DFT results

## rutile tin dioxide in P42/mnm, No. 136, aluminum–vacancy complex (Al(Sn)–V(O)), charge +2, spin 1/2, about Cs symmetry, nucleus: Sn with 6 O at 2.02 to 2.26 Å, 2.26 Å from the atom with the most spin
PBEsol on HSE06 geometries results
remark: the isotropic part lacks core polarization
¹¹⁹Sn isotropic hyperfine parameter: 104 MHz
A_dip(¹¹⁹Sn) (A∥ = A_iso + 2A_dip): 3.28 MHz